Calculated properties

PET-MAD-S 1.6+D3(BJ) (machine-learned potential) run on W3MoSe4Te4 in Pmm2 finished: min. optical phonon freq. at Γ (imag. as negative) = 13.27 cm⁻¹
DFT (PBEsol) run on Al₄P₂BiSb in Pmm2, uniaxial [010] strain of +1.2% finished: min. optical phonon freq. at Γ (imag. as negative) = 44.23 cm⁻¹
PET-OMAD-S (machine-learned potential) run on CsGeI2Br in Pmmm, +1% biaxial strain in the (001) plane finished: min. optical phonon freq. at Γ (imag. as negative) = -100.5 cm⁻¹
vdW-DF2 run on half-Heusler YNiBi in F-43m finished: min. optical phonon freq. at Γ (imag. as negative) = 130.7 cm⁻¹
MACE-MPA-0 (machine-learned potential) run on Mo9PtRuCu in P4mm finished: min. optical phonon freq. at Γ (imag. as negative) = 47.14 cm⁻¹
DFT (PBEsol) run on LaLuO₃ in P2₁/m finished: min. optical phonon freq. at Γ (imag. as negative) = 77.34 cm⁻¹, mean clamped-ion dielectric constant = 4.785, n_avg (long-wavelength limit, mean over directions) = 2.188
DFT-LDA run on Ge2Ga2S5 in P-3m1 finished: min. optical phonon freq. at Γ (imag. as negative) = -80.16 cm⁻¹
DFT (r2SCAN) run on TlBiSe2 in R-3m finished: min. optical phonon freq. at Γ (imag. as negative) = 40.42 cm⁻¹
MACE-MPA-0 (machine-learned potential) run on Rb₄ZrSe₄ in P4̄3m finished: min. optical phonon freq. at Γ (imag. as negative) = 32.16 cm⁻¹
PBE+D3(BJ) run on In₂NP in Pmn2₁ finished: min. optical phonon freq. at Γ (imag. as negative) = 41.46 cm⁻¹
PET-OMAD-S (machine-learned potential) run on Cd₂AsCl in R3m, (0001)-plane biaxial strain: +0.8% finished: min. optical phonon freq. at Γ (imag. as negative) = 23.25 cm⁻¹
MACE-MPA-0+D3(BJ) (machine-learned potential) run on AgLiCl₂ in R3̄m, uniaxial [0001] strain of -1% finished: min. optical phonon freq. at Γ (imag. as negative) = 75.96 cm⁻¹